DFT results

Q: What does r2SCAN give for neutral gallium on the phosphorus site (GaP) (site 2 of 3) in rhombohedral Ga4P3Sb (R3m, No. 160) (32 atoms/cell)?
A: The computed E_LUMO − E_HOMO is 0.000 eV and the computed largest gap near EF is 0.217 eV.

Task: estimate the HSE12 result for rhombohedral Tl2MnSnCl6(11-20) surface (R-3, No. 148) (11.1 Å thin film) (remark: not the ground state).
Answer: computed electronic band gap 3.88 eV

Task: estimate the PBEsol result for orthorhombic YIrZn (Cmcm, No. 63) (remark: without LO-TO splitting).
Answer: maximum zone-center phonon frequency (no LO-TO splitting) 213 cm-1

Q: What does vdW-DF2 give for neutral tin on the sulfur site (SnS) (next to 3 Pt) in trigonal Sn4PtS2Se8 (P3m1, No. 156) (45-atom supercell, referenced to the pure elements) (remark: doubtful: it includes the strain energy of another functional's geometry)?
A: The ΔEf is 1.29 eV.

Task: estimate the BEEF-vdW result for hexagonal Y3AuAl3Ge2 (P-62m, No. 189).
Answer: D(E) averaged from about 0.2 eV below to about 0.2 eV above EF 0.491 states/eV per atom

Q: What does r2SCAN give for monoclinic calcium dioxide(010) surface (C2/c, No. 15) (5.3 Å thin film)?
A: The E_vac − E_VBM is 3.18 eV.

Q: What does r2SCAN+rVV10 give for a neutral Br vacancy in CoTeBr (Pmmn) (24-atom cell) (remark: doubtful)?
A: The total spin magnetic moment of the cell is 1.648 μB.

Task: estimate the PET-MAD-S 1.6 (machine-learned potential) result for rhombohedral KCd2Zn2As3 (R-3m, No. 166) (remark: without LO-TO splitting).
Answer: maximum zone-center phonon frequency (no LO-TO splitting) 229 cm-1

Task: estimate the r2SCAN result for the (101) surface of ZrPd2Zn2 (P4/mbm) (10.6 Å film).
Answer: mean nearest-neighbor separation 2.593 Å, film thickness (nucleus to nucleus) 10.03 Å and min. internuclear distance 2.491 Å

Q: What does PBEsol give for the (110) surface of MgIn2Ga (I-4m2) (8.8 Å film)?
A: The surface formation energy is 0.64 J m-2.

Task: estimate the HISS result for tetragonal BaMg2AgIn (I4mm, No. 107).
Answer: D(E) averaged from about 0.4 eV below to about 0.4 eV above EF 0.616 states/eV per atom

Task: estimate the HSE06 result for rhombohedral KBiSTe(11-20) surface (R3m, No. 160) (4.3 Å thin film).
Answer: mean nearest-neighbor separation 2.754 Å, film thickness (nucleus to nucleus) 2.498 Å and min. internuclear distance 2.518 Å

Task: estimate the PBEsol+DMFT result for a neutral Co vacancy (site 1 of 3) in VCo7 (P-6m2) (24-atom cell).
Answer: largest long-lived d-shell local moment in the paramagnetic state 0.558 μB and largest instantaneous d-shell magnetic moment 1.894 μB

Task: estimate the r2SCAN result for rhombohedral FeCo3Ni3(11-20) surface (R3m, No. 160) (4.9 Å thin film).
Answer: computed electronic band gap 0.00 eV

Q: What does optB88-vdW give for the (100) surface of LaPtPdAl2 (P4/nmm) (6.5 Å film) (remark: doubtful: it includes the strain energy of another functional's geometry)?
A: The surface formation energy is 1.37 J m-2.

Q: What does HSE06 give for the (100) surface of Cs2NiBr5 (I4mm) (15.0 Å film) (remark: doubtful: it includes the strain energy of another functional's geometry)?
A: The surface formation energy is 0.09 J m-2.

Q: What does PET-OMat-S (machine-learned potential) give for a neutral missing copper atom (VCu) in tetragonal Ag5Cu (P4/mmm, No. 123) (24-atom supercell, Cu-rich conditions)?
A: The ΔEf is 0.36 eV.

Q: What does r2SCAN+rVV10 give for orthorhombic In2AlP3(110) surface (Cmc2_1, No. 36) (4.0 Å thin film)?
A: The computed electronic band gap is 2.49 eV.

Q: What does HSE06 give for trigonal GaB2P2Sb(11-20) surface (P3m1, No. 156) (7.2 Å thin film)?
A: The computed lowest direct bandgap is 1.284 eV.

Task: estimate the HSE06 result for trigonal FrCu3S2 (P-3m1, No. 164).
Answer: computed largest gap near EF 2.895 eV and computed E_LUMO − E_HOMO 2.895 eV

Task: estimate the HSE06 result for lead on the yttrium site (PbY) in orthorhombic YAlN2 (Pna2_1, No. 33) (1 of 8 replaced).
Answer: computed largest gap near EF 1.127 eV, computed E_LUMO − E_HOMO 0.848 eV, total spin magnetic moment of the cell 1 μB and largest local spin magnetic moment μ_spin 0.254 μB

Task: estimate the HSE06 result for Sc2Zn2Sn (P4/mbm) (remark: doubtful: it includes the strain energy of another functional's geometry).
Answer: formation energy -0.49 eV/atom

Q: What does SevenNet-l3i5 (machine-learned potential) give for a neutral missing tin atom (VSn) in orthorhombic Pd8InSn2 (Immm, No. 71) (33-atom supercell, referenced to the pure elements)?
A: The ΔEf is 3.05 eV.

Q: What does r2SCAN give for rhombohedral Ir4Bi4TeS3 (R3, No. 146)?
A: The V/N is 20.8 A^3/atom.

Task: estimate the HSE06 result for rhombohedral MgGa2HfO6 (R3, No. 146).
Answer: computed largest gap near EF 5.428 eV and computed E_LUMO − E_HOMO 5.428 eV

Q: What does r2SCAN give for a neutral missing iridium atom (VIr) in cubic ScZrIrAg (F-43m, No. 216) (32 atoms/cell)?
A: The mean radial displacement of the defect's first coordination shell (positive outward) is 0.003 Å and the maximum displacement of a host atom from its unrelaxed position is 0.021 Å.

Q: What does HSE06 give for a neutral Mg vacancy (next to 3 Rh) in Ba4Mg2RhCu (P-6m2) (32-atom cell, from the pure elements) (remark: doubtful: it includes the strain energy of another functional's geometry)?
A: The ΔEf is 0.83 eV.

Q: What does HSE06 give for antimony on the silicon site (SbSi) (next to 3 Fe, 1 Si and 5 Ti) in monoclinic FeTi2Si2 (C2/m, No. 12) (1 of 12 replaced) (remark: doubtful: the average over energy may be far from the value at the Fermi level itself, and can even change the other way)?
A: The D(E) averaged from about 0.4 eV below to about 0.4 eV above EF is 0.376 states/eV per atom.

Q: What does LDA give for monoclinic RuZnO4(001) surface (P2/c, No. 13) (7.5 Å thin film) (remark: doubtful: it includes the strain energy of another functional's geometry)?
A: The surface formation energy is 1.46 J m-2.

Task: estimate the MS1 result for neutral helium in an interstitial position (He_i) in trigonal Cr3N (P312, No. 149) (24-atom supercell, N-rich conditions) (remark: doubtful: it includes the strain energy of another functional's geometry).
Answer: ΔEf 2.76 eV

Task: estimate the HSE06 result for orthorhombic SrMgAg (Pnma, No. 62).
Answer: computed electronic band gap 0.00 eV

Task: estimate the HSE06 result for chlorine on the sulfur site (Cl_S) in rhombohedral Na3VO3S (R3c, No. 161) (1 of 4 replaced) (remark: doubtful: it includes the strain energy of another functional's geometry).
Answer: substitution energy E_sub -0.09 eV